First-principles data

Compound	System	Theory	Remark	Core-level In 3d binding-energy shift (relative to its element's mean in the defect-free film) [eV]
amorphous InGaZnO4 cooled from the melt at 270 K/ps	In atom (neighbours O at 2.00, 2.10, 2.12, 2.18 and 2.22 Å; nearest metal Ga at 3.06 Å; 2.76 Å from the defect) at interstitial H (charge +1; as a hydroxyl; nearest metals Zn at 2.5 Å, In at 2.8 Å, In at 2.8 Å, Ga at 3.0 Å and In at 3.1 Å)	HSE06 ΔSCF on r2SCAN geometries	not checked against measurements; a learned potential made the glass; without the cell's charged background, about 0.2 eV higher per unit of positive charge	0.29